With SevenNet-l3i5 (machine-learned potential), we obtain for PdPtGe (P3m1) (remark: doubtful: it relaxed to a cell whose proportions differ from the given one's by over 8%) a Hill shear modulus of 17.87 GPa, an E$_{VRH}$ of 50.84 GPa, an elastic stiffness constant C$_{11}$ of 194.8 GPa, an elastic stiffness constant C$_{12}$ of 164.2 GPa, an elastic stiffness constant C$_{13}$ of 108.1 GPa and an elastic stiffness constant C$_{33}$ of 88.85 GPa.
With r²SCAN, we obtain for Fe substituting for Ga (site 2 of 3) in InGa5PAs5 (P2) (1 in 10) a theoretical HOMO-LUMO gap of 0.040 eV.